DFT results

crystal; space group; case; functional; remark; result
polar orthorhombic HfO2; Pca2_1, orthorhombic; Ta_i; DFT (r2SCAN); "the spin is unsure; a lower state may be missing"; "unpaired electron number in the q = +5 state 0.0; unpaired electron number in the q = +4 state 1; unpaired electron number in the q = +3 state 2; unpaired electron number in the q = +2 state 1; unpaired electron number in the q = +1 state 0.0; unpaired electron number in the q = -1 state 0.0"
gaseous FeI2(CO)3; -; name: tricarbonyldiiodoiron; ωB97M-V//ωB97X-D3(BJ); "not checked against measurements; a ground state's spin is unsure; spin-contaminated; lacks the spin-orbit correction"; adiabatic ionisation potential (AIP) for forming the rearranged cation 8.64 eV
CH2C* → CH2* + C* on Mo(111); -; -; RPBE//rev-vdW-DF2; not checked against measurements; reaction energy with each species adsorbed separately 0.30 eV
W2C; P-31m, trigonal; W vacancy (Vac_W) diffusion, self-diffusion, rich limits set by the pure elements or spontaneous vacancies, ignoring other compounds; DFT (r2SCAN); "this method missed its lab check; diffusion in real samples may be far faster"; "activation energy of diffusion with equilibrium vacancies, W-rich 4.10 eV; activation energy of diffusion with equilibrium vacancies, C-rich 4.06 eV"
α-cristobalite SiO2(101) with 4.9 single silanols per nm²; -; "reaction O-WF5* + BEt3 → O-WEtF4* + BEt2F (ligand swap with a co-reactant; following O-H* + WF6 → O-WF5* + HF; the grafted W is bonded to one O of the surface), 1.63 nm² cell"; ωB97M-V//r2SCAN+rVV10; not checked against measurements; "E_ads before reaction (negative = bound) -0.61 eV; reaction energy ΔE, separated reactants → separated products -0.05 eV; reaction energy at the most stable site found, from separated reactants to separated products -0.13 eV; reaction energy ΔE, separated reactants → adsorbed products (before desorption) -0.46 eV; energy needed to release the adsorbed product into the gas phase 0.41 eV"
180° domain wall on the (010) plane of Pca2_1 Hf0.889La0.056Ta0.056O2; -; with the tetragonal pattern kept and the polar layers in register, one random arrangement of 216 sites; PBEsol on r2SCAN+rVV10 geometries; not checked against measurements; mean barrier for the wall to move one step, held flat (with oxygen staying in its cation tetrahedron) 82 mJ/m²
bixbyite In2O3; Ia-3; vacancy of In, on the In site with 6 O neighbours at a mean 2.18 Å, net spin 1 μB at charge -2 and 0 μB at charge -3, in a metastable form at charge -2; DFT (r2SCAN); "one charge is never the lowest (negative U); the host also self-traps holes; from an extrapolated curve; such barriers missed their lab check, and real ones can be far lower"; classical barrier to hole trapping by the defect in charge state -3, from configuration-coordinate curves 0.49 eV
AlEt3 adsorbed on Si(100)-(2×1), with one Cl on each dimer atom; -; coverage 0.85 per nm², reacted: split into AlC4H10Cl (with Cl from the surface, unbound) and C2H5 (on Si), 1 Al-C bond opened; r2SCAN+rVV10; "not checked against measurements; counts from the monomer, though the vapour can be largely dimers; other products may be lower"; reactive adsorption energy relative to the gas-phase molecule (negative = exothermic) -1.70 eV
amorphous InZnO_x (In/Zn = 1/3); -; "O atom (bonded to 1 In and 3 Zn; 2.49 Å from the defect) at interstitial H (charge -1; as H on metal; nearest metals Zn at 1.6 Å, Zn at 1.8 Å, Zn at 1.8 Å, Zn at 2.5 Å and Zn at 3.3 Å)"; HSE06 on r2SCAN geometries; "such values missed their lab check; a learned potential made the glass; usually not the lowest form at this charge"; ¹⁷O quadrupolar coupling constant C_Q -3.46 MHz
the reaction BH2Cl* → BH2* + Cl* on Rh(211); -; -; optB88-vdW//rev-vdW-DF2; the same calculation in rev-vdW-DF2 missed its lab check; "reaction barrier measured from the adsorbed reactant 0.22 eV; apparent activation energy relative to the gas-phase reactant -2.10 eV"
clean ZrN(100) surface with an adsorbed Ni_5 cluster; -; lowest form found, unreacted with the surface; RPBE; the same calculation in r2SCAN+rVV10 missed its lab check; "Eb = [n E_adatom/slab − E_cluster/slab − (n − 1) E_slab]/n 0.67 eV; binding energy of one atom to the rest of the adsorbed cluster, relative to an isolated adatom (positive if bound) 1.07 eV; ΔE per atom relative to bulk metal 0.72 eV; binding energy per atom relative to free atoms (positive = bound) 3.42 eV; fragmentation energy into adsorbed clusters of 3 and 2 atoms 1.29 eV"
aqueous equilibrium [Ce(H2O)9]⁴⁺ + H3SiO4⁻ ⇌ [Ce(H3SiO4)(H2O)7]³⁺ + 2 H2O; -; ligand, in any protonation state: silicate; r2SCAN-D4/SMD//B3LYP-D4 with 12 explicit outer waters; "the same calculation in ωB97M-V/SMD missed its lab check; the method's mean absolute error on like measurements is 1.9 log units"; log₁₀ K_bind (25 °C) 7.5
an isolated pair of neutral V and Rb atoms; -; lowest electronic state found, relative to the separate atoms; scalar-relativistic MP2; "not checked against measurements; less sure, as one determinant describes the pair poorly"; "interatomic potential energy U(r) at r = 2 Å 2.647 eV; interatomic potential energy U(r) at r = 2.2 Å 1.384 eV; interatomic potential energy U(r) at r = 2.4 Å 0.588 eV; interatomic potential energy U(r) at r = 2.6 Å 0.109 eV; interatomic potential energy U(r) at r = 2.8 Å -0.185 eV"
solid Pd(C8H8NO)2 (C8H8NO has SMILES CC([O-])=Cc1ccccn1); -; molecular crystal, space group P21/c, 2 formula units per primitive cell; r2SCAN+rVV10//rev-vdW-DF2; "the same calculation in rev-vdW-DF2 missed its lab check on differences between like compounds; melting and decomposition are ignored"; "common logarithm of the equilibrium vapor pressure in Pa at 25 °C -9.4; common logarithm of the equilibrium vapor pressure in Pa at 150 °C -1.3; common logarithm of the equilibrium vapor pressure in Pa at 200 °C 0.7; common logarithm of the equilibrium vapor pressure in Pa at 250 °C 2.3; sublimation temperature at 1 Torr vapor pressure 516 K"
a 3-layer stack of H-MoTe2 in AbA BcB CaC stacking; -; sites lettered from the bottom, anions in capitals, doped by two symmetric gates, carriers at 300 K, atoms held fixed, steps are vacuum above minus below, each extrapolated to the plane midway between the outermost atoms; DFT (LDA); the same calculation in r2SCAN+rVV10 missed its lab check; potential step at an electron density of 3×10¹³ cm⁻² -68.6 mV
amorphous mixed oxide of indium, gallium and zinc in the atomic proportions 3:1:2; -; In atom (bonded to 6 O at 2.08 to 2.60 Å), defect-free, quenched sample 4; DFT (r2SCAN); "such values missed their lab check, which had only other elements; a learned potential made the glass"; "C_Q (e²qQ/h) of ¹¹⁵In 216 MHz; η (EFG) 0.54"
zinc-blende GaAs; F-43m; N on As's site; DD-RSH-CAM; -; only stable charge state 0.00 e
Ru(0001) slab with H adatoms in threefold fcc sites at full monolayer coverage; -; Ru atom (bonded to 4 O) of intact adsorbed RuO4, coverage 0.99 per nm²; r2SCAN ΔSCF on r2SCAN+rVV10 geometries; "not checked against measurements; at best metastable, as a reacted form is lower; less sure for a transition metal in a compound"; "work-function-corrected Ru 3d5/2 binding energy shift vs. Ru with 4 bonded O neighbours in RuO4 vapour (Φ of the adsorbate-free surface added) -7.16 eV; initial-state Ru 3d5/2 binding energy shift (vs. Ru bound to 4 O in gaseous RuO4, work function of the adsorbate-free surface added) -2.84 eV; screening contribution ΔE_scr to the Ru 3d5/2 XPS shift from Ru with 4 O nearest neighbours in RuO4 vapour, after adding the surface's pre-adsorption work function -4.32 eV"
interface-adjacent O vacancy in the SiO2/4H-SiC(11-20) heterostructure; -; 0.6 Å into the amorphous SiO2 from interface 2, at a site bonded to 1 C + 1 Si; HISS; "one site in one model; the same calculation in HSE06 missed its lab check"; effective correlation energy U_eff at charge state +1 1.93 eV
charge-compensated Al/Si co-doped polar orthorhombic HfO2 (Pca2_1) with Al on 12.5% and Si on 6.25% of cation sites and vacancies on 3.12% of O sites; -; stress-free, one quasi-random Hf26Al4Si2O62 cell, single domain, axis 1 the long one and 3 along the polarization as counted from fluorite; DFT (r2SCAN); not checked against measurements; "elastic tensor component C11 275 GPa; elastic tensor component C22 349 GPa; elastic tensor component C33 338 GPa; elastic tensor component C23 114 GPa; elastic tensor component C13 89 GPa; elastic tensor component C12 123 GPa"
a-Al2O3 with a surface OH coverage of 7.2 per nm²; -; "reaction [C2H3O2]* + Mo(MeCp)(CO)2(NO) → [C2H3O2]Mo(MeCp)(CO)(NO)* + CO (Mo(MeCp)(CO)2(NO) = dicarbonyl(methylcyclopentadienyl)(nitrosyl)molybdenum) at a full inhibitor layer of acetic acid (bound by AcOH + OH* → C2H3O2* + H2O; 5.4 per nm²), 1.11 nm² cell"; HSE06-D3(BJ)//r2SCAN+rVV10; "not checked against measurements; from a constrained structure, not a true saddle; one patch of a glass that a learned potential made; the reference layer relaxed to a lower form; the slab has a lower form"; "transition-state energy relative to the separated reactants 1.06 eV; energy barrier with respect to the adsorbed state 1.71 eV"
low-density non-crystalline InGaZnO4 (mass density 5.53 g/cm³); -; "O atom (bonded to 1 In, 1 Ga and 1 Zn; 2.99 Å from the defect) at interstitial H (charge -1; as a hydroxyl; nearest metals Zn at 2.5 Å, Ga at 2.6 Å, In at 2.7 Å, Zn at 2.8 Å and Ga at 3.0 Å)"; DFT (r2SCAN); "not checked against measurements; a learned potential made the glass; the structure isn't a minimum in HSE06; metals trap two of the electrons, and in HSE06 such forms are almost never as stable as charge +1; includes a lasting rearrangement of the glass; without the cell's charged background, about 0.2 eV higher per unit of positive charge; with the core hole its sign may differ"; "O 1s binding energy shift in the initial-state approximation, relative to the O mean in the pristine film -0.23 eV; initial-state chemical shift of the O 1s XPS binding energy from the same atom's defect-free value 0.19 eV"
HF-adsorbed β-Si3N4(10-10) (6.8 molecules/nm², initially bare); -; reaction HF(g) → HF(surface, split or whole), 1.32 nm² cell; r2SCAN+rVV10; "not checked against measurements; a rebuilt layer, which a real surface needn't reach"; "average ΔE of reaction over the coverage range from zero to the present coverage -3.46 eV; ΔEr averaged over the coverage interval starting at 4.5 nm⁻² and ending at this coverage -0.99 eV"
L10 AgSbTe2; -; r2SCAN structure; r2SCAN + Boltzmann transport with a constant mean free path; "this method missed its lab check; without dispersion, so weakly bound layers or chains may lie too far apart; the lattice has imaginary phonons at 295 K in one or more functionals; the mean Hall coefficient's sign depends on the scattering that is assumed; may not be converged; the bands' parts of the mean Hall coefficient nearly cancel, so unequal scattering could change even its sign"; "ordinary RH at 295 K (H ∥ a, low-field limit, negative if electron-like) 1.05 ×10⁻¹⁰ m³/C; 295 K low-field ordinary Hall coefficient (B along c, electrons negative, holes positive) -0.187 ×10⁻¹⁰ m³/C; ordinary RH at 295 K (low-field limit, directional average, negative if electron-like) 0.639 ×10⁻¹⁰ m³/C"
intermediate of the gas-phase reaction Al(CH3)3 + Si(OH)3(Si(OH)3) → Al(Si(OH)3)(CH3)2 + Si(OH)3(CH3); -; "singlet, whose only reacting bonds are the old Si-Si and the new Si-C; second reactant: a molecular model of an oxygen vacancy, which is an Si-Si bond; surface modeled: silica"; ωB97X-D3(BJ); -; "d(Si–C) for the bond formed by the reaction 1.88 Å; MBO(Si–C) for the bond formed during the reaction 1.11"
amorphous mixed oxide of indium, gallium and zinc in the atomic proportions 4:2:3; -; "O atom (bonded to 1 In and 2 Zn; 3.96 Å from the defect) at an O vacancy (charge 0; the missing O was bonded to 1 In, 1 Ga and 1 Zn; nearest metals Ga at 1.6 Å, Zn at 1.7 Å, In at 2.3 Å, In at 3.0 Å and Zn at 3.1 Å)"; HSE06 on r2SCAN geometries; "such values missed their lab check; a learned potential made the glass"; ¹⁷O quadrupolar coupling constant C_Q -3.44 MHz
gas-phase dissociation SiCpH⁺ → SiCp + H⁺; -; -; ωB97M-V//ωB97X-D3(BJ); not checked against measurements; E_diss at 0 K 9.19 eV
dissociation of gaseous Ni(C2H4) into Ni and C2H4; -; -; PBE0-D3(BJ)//ωB97X-D3(BJ); not checked against measurements; dissociation energy at 0 K 1.03 eV
amorphous mixed oxide of indium, gallium and zinc in the atomic proportions 1:3:2; -; "Zn atom (bonded to 5 O; 3.10 Å from the defect) at an O vacancy (charge +2; the missing O was bonded to 1 In, 1 Ga and 1 Zn; nearest metals Zn at 2.4 Å, In at 2.5 Å, Ga at 2.8 Å, Zn at 3.1 Å and Zn at 3.3 Å)"; DFT (r2SCAN); "not checked against measurements; a learned potential made the glass; without the cell's charged background, about 0.2 eV higher per unit of positive charge; with the core hole its sign may differ"; "Zn 1s binding energy shift in the initial-state approximation, relative to the Zn mean in the pristine film -0.08 eV; initial-state chemical shift of the Zn 1s XPS binding energy from the same atom's defect-free value -0.02 eV"
wurtzite GaN; P6_3mc, hexagonal; Vac_Ga–F_N center, charge +1, spin 1, about Cs symmetry, nucleus: F with 3 Ga at 2.08 to 2.11 Å, part of the defect, 3.6 Å from the atom with the most spin; r2SCAN on HSE06 geometries; the ground state is unsure; net spin within the atom's Voronoi cell 0.000 electrons
a free-standing (001) film of 6 cation layers cut from monoclinic (P21/c) ZrO2; -; with 1 × (O replaced by 2 F) on each face per 27 Å² cell; r2SCAN+rVV10; not checked against measurements; "mean QTAIM charge of the cations in cation plane 1 from the surface (top and bottom averaged) 2.70 e; mean QTAIM charge of the cations in cation plane 2 from the surface (top and bottom averaged) 2.67 e; mean QTAIM charge of the cations in cation plane 3 from the surface (top and bottom averaged) 2.67 e"
W; Pm-3n, cubic; F–vacancy complex, the lowest of the inequivalent W sites, F next to 3 W, including the vacancy's formation, F taken from HF with release of H2; PBEsol on rescaled r2SCAN geometries; not checked against measurements; "solution energy E_sol excluding zero-point energy 5.34 eV; ZPE-corrected solution energy (ZPE from r2SCAN) 5.29 eV"